formula & space group & system & method & remark & result \\
\hline
GaAlNP & R3m, No. 160 & - & r2SCAN meta-GGA & - & DOS within ~0.4 eV of E$_{F}$ 0.110 states/eV per atom \\
PdNiGeSi & Pm, No. 6 & neutral Ge antisite on the Pd site (site 1 of 2), 32-site supercell, all Δμ = 0 relative to the elemental phases & PET-OMat-S (machine-learned potential) & - & ΔE$_{f}$ 2.41 eV \\
corundum-type Ti2O3 & R-3c & - & PW91 & doubtful & DOS within ~0.2 eV of E$_{F}$ 0.415 states/eV per atom \\
pyrite-type PtBi$_{2}$ & Pa$\bar{3}$, No. 205 & (001) face, film 10.1 angstroms in thickness & DFT (PBEsol) & - & work function 4.07 eV \\
Cd$_{4}$HgS$_{5}$ & R3m, No. 160 & (11$\bar{2}$0) face, film 8.4 angstroms in thickness & DFT (PBE) & - & surface energy σ 0.30 J/m² \\
GeSiO$_{4}$ & P2$_{1}$/c, No. 14 & - & r2SCAN+D3(BJ)-ATM & - & formation energy per atom -2.38 eV/atom \\
CaCu5-type SrPt$_{5}$ & - & - & DFT (PBEsol) & - & formation energy per atom -0.49 eV/atom \\
AgInGe$_{2}$O$_{6}$ & R$\bar{3}$, No. 148 & (11$\bar{2}$0) face, film 10.4 angstroms in thickness & DFT (PBEsol) & - & mean distance to the closest neighbouring atom 1.894 Å; film thickness t from the outermost nuclear positions 10.09 Å; shortest interatomic distance 1.720 Å \\